Simulation summary

r2SCAN run on AlHf2C MAX phase finished: total magnetic moment per atom = 0.0 μ_B/atom
r2SCAN run on orthorhombic InHgMg (space group Pmma) finished: V/N = 23 Å3/atom
r2SCAN+rVV10, averaged at 300 K run on orthorhombic Pb2OSe (space group Pmmn) finished: mean hole effective mass mh* = 0.24 m_0
r2SCAN run on tetragonal NiCaGeN (space group P4/nmm) finished: formation energy from the elements = -0.7 eV/atom
r2SCAN+rVV10 run on CsNbF6 (space group R-3) finished: ρ_calc = 4.12 g cm⁻³, cohesive energy = 5.06 eV/atom
PET-OMat, harmonic, on a structure that the potential relaxed and DFT didn't run on hexagonal Hg3La (space group P63/mmc) finished: wavenumber of the lowest-lying q = 0 optical phonon computed with an ML potential (negative for an unstable mode) = 17 cm^-1, maximum phonon frequency at Γ from a machine-learned interatomic potential (no NAC) = 112 cm^-1, lowest phonon frequency at cell-doubling wavevectors from a machine-learning potential (negative if imaginary) = 14 cm^-1, MLIP minimum phonon frequency ω_min (negative if imaginary, otherwise 0) = 0 cm^-1, maximum phonon frequency (machine-learning potential) = 112 cm^-1, MLIP-predicted mean phonon wavenumber = 58 cm^-1
r2SCAN run on hexagonal Ti2MgC (space group P63/mmc) finished: V/N = 15 Å3/atom
r2SCAN run on hexagonal AuLi5N2 (space group P6/mmm) finished: ρ_calc = 4.75 g cm⁻³, energy relative to competing phases = 41 meV per atom, cohesive energy = 3.02 eV/atom
r2SCAN+rVV10 run on monoclinic Si3Cl4F4 (space group Cc) finished: V/N = 22 Å3/atom
r2SCAN+rVV10 run on monoclinic RbIF2 (space group C2/m) finished: calculated VBM–CBM gap = 3.2 eV
HSE06 run on monoclinic Ti5Cs2O11 (space group C2/m) finished: calculated VBM–CBM gap = 4.5 eV
r2SCAN run on hexagonal InSmO3 (space group P63cm) finished: K0 = 153 GPa
PBE run on trigonal AlLiSe2 (space group P3m1) finished: ρ_calc = 3.17 g cm⁻³, energy relative to competing phases = 147 meV per atom, cohesive energy = 3.52 eV/atom
r2SCAN run on Ba3Ga3Ge2TaO14 (space group P321) finished: static relative permittivity = 12
r2SCAN run on orthorhombic CoVB3 (space group Cmcm) finished: total magnetic moment per atom = 0.0 μ_B/atom
PBEsol, for the best-conducting or the mean polarisation run on hexagonal PbPd (space group P63/mmc), wavelength: 633, thickness: 10 finished: energy of the first plasmon for the polarisation of highest conductivity or averaged over polarisations = 8.41 eV
HSE06 run on monoclinic RhBr3 (space group C2/m) finished: calculated minimum direct band gap = 2.64 eV
r2SCAN+rVV10 run on tetragonal V2O5 (space group P4/nmm) finished: min. optical phonon freq. = -81 cm^-1, ω_max(Γ) with LO–TO splitting = 1067 cm^-1
isotropic Eliashberg theory in PBEsol run on trigonal Li2Ge (space group P-3m1) finished: superconducting critical temperature Tc from the isotropic Eliashberg equations = 1.1 K
a learned potential, at 300 K with vibrations, on a structure that the potential relaxed and DFT didn't run on hexagonal Cu2Zr (space group P6/mmm) finished: volume at 300 K from a machine-learned potential including vibrational effects = 15.27 Å3/atom
r2SCAN run on orthorhombic InZn2KTe4 (space group Ama2) finished: V/N = 34 Å3/atom
r2SCAN run on orthorhombic Mn2NbB4 (space group Immm) finished: total magnetic moment per atom = 0.7 μ_B/atom
r2SCAN run on tetragonal NbScO4 (space group I41/amd) finished: formation energy from the elements = -3.2 eV/atom
PBEsol, harmonic run on TaRhGe (space group Pnma), element: Ge finished: PBEsol rms displacement of Ge along one axis at 298 K = 0.063 Å